Calculated properties

According to Boltzmann equation in r2SCAN, with Sr's mass set to 40, matsubaraite (Sr4Ti5Si4O22) (space group C2/m, no. 12) (temperature: 300, mass of: Sr, mass: 40.0) has a mean lattice thermal conductivity at 300 K by the Boltzmann equation in r2SCAN, with one element's mass changed of 4.77 W/(m K), a lattice thermal conductivity in its best direction at 300 K by the Boltzmann equation in r2SCAN, with one element's mass changed of 6.39 W/(m K), a lattice thermal conductivity in its worst direction at 300 K by the Boltzmann equation in r2SCAN, with one element's mass changed of 3.59 W/(m K), a ratio of the best direction's lattice thermal conductivity to the worst's at 300 K by the Boltzmann equation in r2SCAN, with one element's mass changed of 1.78, a mean lattice thermal conductivity with one isotope of each element at 300 K by the Boltzmann equation in r2SCAN, with one element's mass changed of 4.78 W/(m K) and a mean width of the phonons, as a share of their frequency, at 300 K by the Boltzmann equation in r2SCAN, with one element's mass changed of 2.27 %.

At the DFT-r2SCAN level, the (201) surface of V6GeSi (space group Pm-3) shows a surface energy of 2.4 J/m2.

According to Boltzmann equation in r2SCAN, CaY2O4 (space group Fd-3m) has a share of the lattice thermal conductivity that is tunnelling between modes at 300 K by the Boltzmann equation in r2SCAN of 2.72 %, a ratio of the best direction's lattice thermal conductivity to the worst's at 300 K by the Boltzmann equation in r2SCAN of 1.00, a lattice thermal conductivity in its worst direction at 300 K by the Boltzmann equation in r2SCAN of 16.72 W/(m K), a mean width of the phonons, as a share of their frequency, at 300 K by the Boltzmann equation in r2SCAN of 1.29 % and a mean lattice thermal conductivity in r2SCAN at 300 K of 16.7 W/(m K).

According to anisotropic Eliashberg theory in r2SCAN, Mg2In7 (space group C2/m, no. 12) (spin-orbit: if heavy) has a superconducting temperature by anisotropic Eliashberg theory in r2SCAN, with any correction for spin-orbit coupling of 2.6 K.

According to DFT-r2SCAN, the (11-1) surface of InGa3N4 (space group Cm) has a surface energy of 1.6 J/m2.

According to DFT-r2SCAN, ScTi3N4 (space group Pm-3m) has a volume of 10 Å³/atom.

At the perturbation theory (r2SCAN) level, FeSbSe (space group P21/c) shows an electronic permittivity, as AMSET was given it of 23.4.

According to r2SCAN+rVV10, CuPt-ordered In2SbAs (space group R3m) has a density of 5.64 g/cm³, an energy above competing phases of 27 meV/atom, a cohesive energy of 3.04 eV/atom and a states at Fermi level of 0.01 per eV per atom.

At the DFT-HSE06 level, Ba2Ag2Se3 (space group C2/m) shows a computed band gap of 2.0 eV.

According to DFT-r2SCAN, MgZrN2 (space group R-3m) has a bulk modulus of 190 GPa.

At the strained cells' stresses (r2SCAN+U) level, Ca2W3O8 (space group Cm, no. 8) shows a longitudinal modulus, as AMSET was given it of 229 GPa.

At the DFT-r2SCAN level, Mg6Ni16Ge7 (space group Fm-3m, no. 225) shows a volume of 13 Å³/atom.

At the r2SCAN+U level, glaserite-type Na3Fe(PO4)2 shows a shear modulus of 46 GPa and a Young's modulus of 117 GPa.

At the isotropic Eliashberg theory in r2SCAN level, Pr3In2Sn3 (space group Cmcm, no. 63) shows a superconducting temperature by isotropic Eliashberg theory in r2SCAN of 0.0 K.

According to DFT-r2SCAN, LiMnCl3 (space group C2/m) has a largest atomic moment of 4.44 μB, a magnetisation of 0.00 T and a lead of parallel spins over the best other order of -1 meV per magnetic atom.

According to DFT-r2SCAN, the (10-10) surface plane of LaPd2Al3 (space group P6/mmm, no. 191) has a surface energy of 1.3 J/m2.

At the Boltzmann equation in the hybrid HSE06 level, Sc2Ti2O7 (space group C2/m) (temperature: 300) shows a mean lattice thermal conductivity at 300 K by the Boltzmann equation in HSE06 of 7.89 W/(m K), a lattice thermal conductivity in its worst direction at 300 K by the Boltzmann equation in HSE06 of 7.47 W/(m K), a ratio of the best direction's lattice thermal conductivity to the worst's at 300 K by the Boltzmann equation in HSE06 of 1.14, a mean width of the phonons, as a share of their frequency, at 300 K by the Boltzmann equation in HSE06 of 2.66 % and a share of the lattice thermal conductivity that is tunnelling between modes at 300 K by the Boltzmann equation in HSE06 of 7.11 %.

According to DFT-r2SCAN, the (10-10) surface plane of D019 Co3Pt (space group P6_3/mmc, no. 194) has a work function of 5.0 eV.

According to evGW0 from r2SCAN, CdI2-type SiS2 has a least direct gap by evGW0 of 3.43 eV.

According to strained cells' levels (r2SCAN, without spin-orbit coupling), AgInTeSe (space group I2_12_12_1, no. 24) (temperature: 600, bands: hse06, carriers: electrons, doping: 19) has an electrons' deformation potential of 4.5 eV.

At the r2SCAN+U level, CaCu2O3 (space group Cmmm, no. 65) (remark: without scattering by spins) shows a lattice thermal conductivity along a at 300 K by the Boltzmann equation in r2SCAN+U of 9.27 W/(m K), a lattice thermal conductivity along b at 300 K by the Boltzmann equation in r2SCAN+U of 7.00 W/(m K), a lattice thermal conductivity along c at 300 K by the Boltzmann equation in r2SCAN+U of 4.48 W/(m K), a lattice thermal conductivity in its best direction at 300 K by the Boltzmann equation in r2SCAN+U of 9.27 W/(m K) and a mean lattice thermal conductivity with one isotope of each element at 300 K by the Boltzmann equation in r2SCAN+U of 6.96 W/(m K).

According to DFT-r2SCAN, CuAsO3 (space group R-3, no. 148) has a net magnetic moment of 0.0 μB/atom.

At the r2SCAN with the gap of G0W0 from r2SCAN, with independent particles level, LiTaO2 (space group P63/mmc) (gap: G0W0, wavelength: 365, period: 100, width: 30, height: 150) shows a film's refractive index n at 365 nm of 3.17 and a film's extinction coefficient k at 365 nm of 0.52.

At the HSE06, with r2SCAN's spin-orbit correction level, ilmenite-type MgSnO3 shows a computed band gap in the photodiode of 4.51 eV.